formula; space group; system; theory; γ_surf [J m-2]; experiment
dimolybdenum nitride (Mo2N); R-3m; (11-20)-oriented surface, 7.3 Å film; PBE; 2.7; -
omega-phase titanium(11-20); -; 9.1 Å film; PET-MAD-S 1.6 (machine-learned potential); 2.3; Ti (phase not stated): mean surface energy = 1.69 J/m² (at melting point)